{"formula": "HfPtIn", "sg": "P-62c", "xc": "DFT (r2SCAN)", "Hf 5d PDOS per atom integrated over occupied states": 2.9, "EF-referenced center of mass of the occupied Hf 5d partial DOS [eV]": -2.69, "Pt 5d PDOS per atom integrated over occupied states": 8.9, "EF-referenced center of mass of the occupied Pt 5d partial DOS [eV]": -4.00, "In 5s PDOS per atom integrated over occupied states": 1.1, "EF-referenced center of mass of the occupied In 5s partial DOS [eV]": -6.63}
{"formula": "C21H25NO6", "sg": "P1", "xc": "r2SCAN+rVV10", "∂Eg/∂p [meV/GPa]": -133, "calculated change in band gap per unit volumetric strain [eV]": 1.16, "calculated volume deformation potential of the minimum direct band gap [eV]": 1.16, "bulk modulus under hydrostatic loading [GPa]": 8.7}
{"formula": "Mn3Sn", "sg": "Pmmn", "xc": "DFT (r2SCAN)", "electric field gradient (EFG) Vzz at tin nuclei [×10²¹ V/m²]": -3.63, "quadrupole asymmetry parameter for tin": 0.17}
{"formula": "ordered Mg2.5Zn0.5In", "sg": "P6_3/mmc", "xc": "DFT (r2SCAN)", "imaginary part of the interband dielectric function at 3 eV": 8.4, "imaginary part of the interband dielectric function at 5 eV": 1.6}
{"formula": "YScPd", "sg": "Pnma", "xc": "DFT (r2SCAN)", "Y 4d PDOS per atom integrated over occupied states": 2.1, "EF-referenced center of mass of the occupied Y 4d partial DOS [eV]": -1.61, "Sc 3d PDOS per atom integrated over occupied states": 1.8, "EF-referenced center of mass of the occupied Sc 3d partial DOS [eV]": -1.47, "Pd 4d PDOS per atom integrated over occupied states": 9.2, "EF-referenced center of mass of the occupied Pd 4d partial DOS [eV]": -3.58}
{"formula": "Ag7Au3Al", "sg": "P3m1", "xc": "DFT (r2SCAN)", "mean imaginary dielectric constant ε₂ due to interband transitions at wavelengths of 800 to 2500 nm": 50}
{"formula": "RbPdInF6", "sg": "C2", "xc": "DFT (r2SCAN)", "me* at 2° from [101] [mₑ]": 29}
{"formula": "CuInHfSeS2", "sg": "Cmcm", "xc": "r2SCAN + spin-orbit coupling", "spin splitting of the valence band [meV]": 0.00, "k-linear spin-splitting coefficient of the valence band [eV Å]": 0.00, "conduction-electron spin splitting [meV]": 0.00, "spin-splitting strength α in the conduction band [eV Å]": 0.00}
{"formula": "Fr4Mn3F10", "sg": "I4/mmm", "xc": "r2SCAN+U", "VB1–VB2 splitting in the spin channel of the VBM [eV]": 0.00}
{"formula": "Fr2TaBr6", "sg": "Fm-3m", "xc": "r2SCAN+rVV10", "site-resolved magnetic moment (Ta) [μB]": 0.62}
{"formula": "YRhSi", "sg": "P4/nmm", "xc": "DFT (r2SCAN)", "electric field gradient (EFG) Vzz at yttrium nuclei [×10²¹ V/m²]": -2.46, "quadrupole asymmetry parameter for yttrium": 0.00, "electric field gradient (EFG) Vzz at rhodium nuclei [×10²¹ V/m²]": -2.04, "quadrupole asymmetry parameter for rhodium": 0.00, "electric field gradient (EFG) Vzz at silicon nuclei [×10²¹ V/m²]": -0.96, "quadrupole asymmetry parameter for silicon": 0.00}
{"formula": "gamma-Pb3V2O8", "xc": "DFT (r2SCAN)", "hole eff. mass (ab plane) [mₑ]": 1.6, "mh* along c [mₑ]": 3.4}
{"formula": "LiMgPdF6", "sg": "P4_2nm", "xc": "DFT (r2SCAN)", "E_hull [meV atom⁻¹]": 36, "cohesive energy per atom [eV/atom]": 4.03, "calculated density [g/cc]": 4.17}
{"formula": "SrIn6Sn", "sg": "Cmmm", "xc": "DFT (r2SCAN)", "DOS at the Fermi level (SOC included) [per eV per atom]": 0.48}
{"formula": "Rb4K2Be2O5", "sg": "C2/m", "xc": "DFT (r2SCAN)", "magnitude of e²qQ/h at the Be site [MHz]": 1.54, "Be NQR frequency ν_NQR (highest line) [MHz]": 0.774}
{"formula": "BaSrCa", "sg": "Fmm2", "xc": "DFT (r2SCAN)", "magnetic moment [μ_B/atom]": 0.0}
{"formula": "KAuPSe2S", "sg": "C2/m", "xc": "r2SCAN+rVV10", "electric field gradient (EFG) Vzz at potassium nuclei [×10²¹ V/m²]": 0.23, "quadrupole asymmetry parameter for potassium": 0.68, "magnitude of e²qQ/h at the K site [MHz]": 0.332, "K NQR frequency ν_NQR (highest line) [MHz]": 0.178, "electric field gradient (EFG) Vzz at phosphorus nuclei [×10²¹ V/m²]": -1.90, "quadrupole asymmetry parameter for phosphorus": 0.17}
{"formula": "Ba2Pd3GaSn4", "sg": "P-4m2", "xc": "DFT (r2SCAN)", "imaginary part of the interband dielectric function at 0.5 eV": 74, "imaginary part of the interband dielectric function at 0.75 eV": 44, "imaginary part of the interband dielectric function at 1 eV": 33, "imaginary part of the interband dielectric function at 1.25 eV": 24, "imaginary part of the interband dielectric function at 1.5 eV": 19, "imaginary part of the interband dielectric function at 2 eV": 11}
{"formula": "NaTa(AsO4)2", "sg": "C2/m", "xc": "DFT (r2SCAN)", "calculated band-gap energy [eV]": 2.8}
{"formula": "Ba4PtO", "sg": "Cmcm", "xc": "DFT (r2SCAN)", "remark": "metallic, and in good metals electrons carry most of the heat", "B/G": 2.15, "longitudinal speed of sound [km/s]": 2.35, "transverse sound velocity [km/s]": 1.26, "average acoustic velocity [km/s]": 1.41, "θ_Debye [K]": 118, "κ_min [W/m·K]": 0.21}
{"formula": "ZrNb2Ge", "sg": "Cmcm", "xc": "DFT (r2SCAN)", "average volume per atom [Å^3/atom]": 19}
{"formula": "TlAgTeF6", "sg": "P3", "xc": "hybrid DFT (HSE06)", "calculated band-gap energy [eV]": 4.7}
{"formula": "Ag2HgSnSe2S2", "sg": "C2", "xc": "r2SCAN+rVV10 shifted to the HSE06 gap", "index of refraction at 589 nm for light polarized 11° from the c-axis": 2.95, "refractive index nb at 589 nm": 2.96, "refractive index at 589 nm in a direction 15° from the a axis": 3.17}
{"formula": "CaZrAs", "sg": "P4/nmm", "xc": "DFT (r2SCAN)", "average QTAIM atomic volume of Ca [Å³]": 14.8, "average QTAIM atomic volume of Zr [Å³]": 20.0, "average QTAIM atomic volume of As [Å³]": 35.4}
{"formula": "RhTi2Se6", "sg": "C2/m", "xc": "r2SCAN+rVV10", "mean Bader charge on rhodium atoms [e]": 0.25, "mean Bader charge on titanium atoms [e]": 1.69, "mean Bader charge on selenium atoms [e]": -0.60}
{"formula": "MgRuNbO6", "sg": "P4_2nm", "xc": "hybrid DFT (HSE06)", "calculated band-gap energy [eV]": 2.4}
{"formula": "Ca5Ge2P", "sg": "Pbam", "xc": "DFT (r2SCAN)", "mean imaginary dielectric constant ε₂ due to interband transitions at wavelengths of 800 to 2500 nm": 1.9}
{"formula": "YRh2Ge2", "sg": "I4/mmm", "xc": "DFT (r2SCAN)", "volume-normalised absorption cross-section of a small spherical particle in water over 400–700 nm [μm²/μm³]": 19, "volume-normalised absorption cross-section of a small spherical particle in water over 700–1350 nm [μm²/μm³]": 5.5}
{"formula": "Hf5N4", "sg": "R-3m", "xc": "DFT (r2SCAN)", "imaginary part of the interband dielectric function at 0.5 eV": 104, "imaginary part of the interband dielectric function at 0.75 eV": 77, "imaginary part of the interband dielectric function at 1 eV": 60, "imaginary part of the interband dielectric function at 1.25 eV": 36, "imaginary part of the interband dielectric function at 1.5 eV": 28, "imaginary part of the interband dielectric function at 2 eV": 14}
{"formula": "Ti12SnSb3", "sg": "Pmmm", "xc": "DFT (r2SCAN)", "modulus of elasticity in shear [GPa]": 62.3, "Young's modulus [GPa]": 159, "lateral contraction ratio ν": 0.28, "calculated density [g/cc]": 6.12, "bulk modulus under hydrostatic loading [GPa]": 119, "universal anisotropy index A^U": 0.14}
{"formula": "Heusler Pd2MnSb", "sg": "Fm-3m", "xc": "r2SCAN + spin-orbit coupling", "mL(Pd) with spins along the a direction [μB]": 0.005, "mL(Mn) with spins along the a direction [μB]": 0.008}
{"formula": "YSc5Ga3", "sg": "P63/mcm", "xc": "DFT (r2SCAN)", "PDOS(EF) of yttrium 4d orbitals per eV per atom of Y": 0.90, "PDOS(EF) of scandium 3d orbitals per eV per atom of Sc": 1.16, "PDOS(EF) of gallium 4s orbitals per eV per atom of Ga": 0.007, "PDOS(EF) of gallium 4p orbitals per eV per atom of Ga": 0.17}